Within DFT-r2SCAN, an aluminum substitutional (AlSn) in diamond cubic Sn (12.5% Al) is found to have a lattice constant a of 6.476 Å, a mean distance from the doped site to its 4 nearest neighbours of 2.701 Å and a change in volume per atom of -4.085 %.

Within DFT-r2SCAN, a substitutional nickel impurity at the copper site (NiCu) in CoCu$_{2}$Al$_{4}$ (space group C2/m) (1 in 10) is found to have a lattice constant a of 8.352 Å, a lattice constant b of 2.772 Å, a lattice constant c of 7.946 Å, a mean distance from the doped site to its 12 nearest neighbours of 2.643 Å and a change in volume per atom of -0.642 %.